[transition-state theory on r²SCAN+rVV10] TiN(100) (clean surface), bis(ethylbenzene)molybdenum adsorbed on a full inhibitor layer of bis(dimethylamino)dimethylsilane (bound by SiMe2(NMe2)2 → SiC4H12N* + C2H6N*; 1.1 per nm²), slab cell with a surface area of 1.78 nm² (remark: not checked against measurements; a structure isn't fully relaxed; with estimated vibrations): Arrhenius activation energy of molecular desorption at 250 °C = 0.72 eV, log10 of the attempt frequency for molecular desorption in s⁻¹ at 250 °C = 18.4, log10 of the molecular desorption rate constant in s⁻¹ at 150 °C = 9.9, log10 of the molecular desorption rate constant in s⁻¹ at 250 °C = 11.6, log10 of the molecular desorption rate constant in s⁻¹ at 350 °C = 12.6
[PBEsol] anatase TiO2, (001) film at -2% biaxial strain, space group I41/amd, the ideal anatase cell's axes a ≤ b (remark: the same calculation in r2SCAN+rVV10 missed its lab check; r2SCAN+rVV10 missed a lab check of how strain shifts anatase's soft mode): soft-mode frequency ωs in the a direction = 255 1/cm, soft-mode wavenumber along b = 255 1/cm, soft-mode frequency ωs in the c direction = 320 1/cm, soft-mode dielectric strength normalised to the sum over all polar phonons (E ∥ a) = 0.63, fraction of the b-axis ionic permittivity due to the soft mode = 0.63, relative contribution of the soft mode to the lattice dielectric constant along c = 1
[B2GP-PLYP-D3(BJ)//ωB97X-D3(BJ)] CCl2Br + Cl⁻ channel of DEA to gaseous CCl3Br (remark: not checked against measurements): thermochemical threshold at 0 K = -0.70 eV
[harmonic transition-state theory on RPBE//rev-vdW-DF2] surface step CH2CH* + O* → CH2C* + OH* on the (110) face of tungsten: log10 of the site-normalized forward rate constant in s⁻¹ at unit coverages, 200 °C = -3.5, log10 of the site-normalized forward rate constant in s⁻¹ at unit coverages, 300 °C = -0.5, log10 of the site-normalized forward rate constant in s⁻¹ at unit coverages, 400 °C = 1.5, log₁₀(k_−1/s⁻¹), reverse step, per site with θ = 1 for each reacting adsorbate, T = 300 °C = 8.8
[rev-vdW-DF2] Ni substituting for one Pt atom at a depth of 4.0 Å in Si-terminated PtSi(011), b < a < c setting: Ni z-coordinate relative to the top atoms of the clean slab (positive towards vacuum) = -3.99 Å, off-site displacement of Ni = 0.04 Å, nearest-neighbor Ni–Si distance = 2.32 Å, nearest-neighbor Ni–Pt distance = 2.82 Å, Ni Bader charge = -0.24 e, maximum relaxation distance of any host atom = 0.14 Å
[optB88-vdW//rev-vdW-DF2] adlayer of CoCp on Al/Co-terminated CoAl(110), lateral cell area: 1.6 nm² (remark: not checked against measurements): average formation energy per adsorbate at a coverage of 0.6 nm⁻², relative to bulk Co and gas-phase CH4 and H2 = 4.85 eV, average formation energy per adsorbate at a coverage of 2.5 nm⁻², relative to bulk Co and gas-phase CH4 and H2 = 4.88 eV, average formation energy per adsorbate at a coverage of 3.1 nm⁻², relative to bulk Co and gas-phase CH4 and H2 = 5.02 eV
[PBE0-D3(BJ)//ωB97X-D3(BJ)] gas-phase dissociative electron attachment e⁻ + Ge(OMe)2 → Ge(OMe)⁻ + OCH3 (remark: not checked against measurements): thermochemical threshold at 0 K = 3.01 eV
[PBEsol on r²SCAN+rVV10 geometries] vacuum-separated ZrO2 (-101) slab containing 8 cation layers and constructed from the monoclinic structure (space group P21/c), with 1 adsorbed H2O per face in a 35 Å² surface unit cell (remark: not checked against measurements): formation energy relative to monoclinic P21/c bulk and gas-phase H2O at 0 K = 176.9 meV per cation
[optB88-vdW//r²SCAN+rVV10] amorphous Si3N4 with 4.3 NH2 and 4.3 NH per nm², reaction [C2H3O2]* + MoCl5 → Cl* + [C2H3O2]MoCl4 at a full inhibitor layer of acetic acid (bound by AcOH + NH2* → C2H3O2* + NH3; 4.3 per nm²), less one molecule per cell,, 1.16 nm² cell (remark: not checked against measurements; its edge-sharing tetrahedra may be unusually reactive; one patch of a glass that a learned potential made; the slab has a lower form): ΔETS (vs. separated reactants) = 0.71 eV, activation barrier from the adsorbed state = 2.11 eV, reaction energy from the separated reactants to the separated products = -0.05 eV
[ωB97X-D3(BJ)] gaseous C2F6, name: hexafluoroethane: internuclear distance of the C–F bond = 1.331 Å, C–C distance = 1.553 Å
[B2GP-PLYP-D3(BJ)//ωB97X-D3(BJ)] bond scission in a free Ge(OH)4 molecule to form Ge(OH)3 and OH (remark: not checked against measurements): BDE at 0 K = 4.47 eV
[r²SCAN+rVV10//rev-vdW-DF2] orthorhombic tungsten monophosphide (remark: not checked against measurements): ΔGf at T = 200 °C (harmonic, reference states: solid W, black P) = -0.393 eV atom⁻¹, ΔGf at T = 300 °C (harmonic, reference states: solid W, black P) = -0.390 eV atom⁻¹, ΔGf at T = 400 °C (harmonic, reference states: solid W, black P) = -0.388 eV atom⁻¹
[HSE06] amorphous gallium-zinc oxide (1:2 Ga:Zn), O vacancy holding one H (charge 0; as H on metal; the missing O was bonded to 1 Ga and 2 Zn; nearest metals Ga at 1.8 Å, Zn at 1.9 Å, Zn at 2.1 Å, Zn at 3.0 Å and Ga at 3.4 Å) (remark: not checked against measurements; a learned potential made the glass): energy relative to the average of the two neighboring charge states (positive if this form is never stable) = 1.07 eV
[transition-state theory on ωB97M(2)//PBE0-D3(BJ)] gas-phase reaction ZnF2 + H2S → ZnF(SH) + HF (remark: not checked against measurements; the reactants first form a complex; the barrier from the reactants' complex may be much higher): decadic logarithm of the rate per molecule (s⁻¹) at T = 200 °C with 100 Pa of the co-reactant = 4.5, decadic logarithm of the rate per molecule (s⁻¹) at T = 300 °C with 100 Pa of the co-reactant = 4.4, decadic logarithm of the rate per molecule (s⁻¹) at T = 400 °C with 100 Pa of the co-reactant = 4.4
[transition-state theory on rev-vdW-DF2//r²SCAN+rVV10 (no better than guessing on published processes)] clean molybdenum (110) versus OH-terminated amorphous SiO2 (4.1 OH/nm²), initial uptake of MoOCl4 after the inhibitor aniline (100 Pa; a layer with a one-molecule gap in each cell wherever it stays), 10 Pa precursor partial pressure (remark: this method missed its lab check on sticking probabilities; first steps on ideal surfaces, not a film's selectivity; one patch of a glass that a learned potential made; the slab has a lower form; this approach missed its lab check on selectivity; uptake on Mo(110) may be too high): log10 of the uptake rate ratio of Mo(110) to SiO2 at 250 °C = 2.3, log10 of the uptake rate ratio of Mo(110) to SiO2 at 400 °C = 2.9, log10 of the uptake rate ratio of Mo(110) to SiO2 at 550 °C = 3.2
[scalar-relativistic r²SCAN] neutral Co atom interacting with a neutral Hg atom in vacuum, sign convention: + for a positive Hg end, state: lowest found: dipole moment at R = 2.4 Å = 0.25 D